- ordered In0.6Al0.4As [I-4m2, tetragonal], silicon replacing indium (Si_{In}) (site 2 of 2), 1 in 9: SevenNet-l3i5+D3(BJ) (machine-learned potential) ΔE_sub 0.42 eV